DFT results

Within DFT-PBEsol, AuInSTe in R3m is found to have an electronic density of states near the Fermi level (within about 0.2 eV) of 0.340 states/eV per atom. Fe6Mg2Pb3Sn in Imm2 (at p = 9 GPa) was studied in MACE-MPA-0 (machine-learned potential), where its atomic volume equals 18 Å3/atom. Within MS-PBEl, O8Sr6Ta in Fm-3m (-2% equibiaxial strain in (001)) is found to have an atomic volume of 18 Å3/atom. Ag2MnS4Sn in I-4 was studied in DFT-PBEsol, where its formation energy per atom equals -0.3 eV/atom. AlMo3 in Immm was studied in DFT (LDA), where its electronic density of states near the Fermi level (within about 0.2 eV) equals 0.731 states/eV per atom and its ⟨v_F⟩ equals 3.912 10⁵ m/s. AlH5Na2 in P4/mmm was studied in EV93, where its absorption edge at α = 10 μm⁻¹ equals 5.465 eV, its reflectance (589 nm) equals 6.923 %, its index of refraction at 589 nm equals 1.714, its optical constant k at λ = 589 nm equals 0.000, its index of refraction at 193 nm equals 2.456 and its optical constant k at λ = 193 nm equals 0.665. Within RPA@PBEsol, CrSi (chromium monosilicide) in Pm-3m (remark: doubtful: it includes the strain energy of another functional's geometry) is found to have a formation energy per atom of 0.0 eV/atom. In the lab, CrSi (P213) shows a formation enthalpy of -53.3 kJ/mol, or -0.276 eV/atom (298 K, Knudsen effusion mass spectrometry). RaO (radium oxide) in P6_3/mmc was studied in DFT-r2SCAN, where its bulk modulus K equals 67 GPa. Within OFR2, C14H14NiO16 in P-1 (remark: doubtful) is found to have a hole effective mass (harmonic mean over directions) of 9.052 m_0. Within PET-OMat-S (machine-learned potential), 2H delafossite copper aluminum oxide (+2.4% strain along [11-20], no Poisson relaxation) is found to have an E_strained − E_unstrained of 4.750 meV atom⁻¹ and a uniaxial stress σ (positive in tension) of 6.042 GPa. Bi2Hf6P in P-62m was studied in SCAN+rVV10, where its formation energy per atom equals -0.5 eV/atom. Within DFT-PBEsol, a 2D sheet of As4S3Te3 (strained +1.5% along both in-plane axes) is found to have a calculated bandgap energy of 0.8 eV.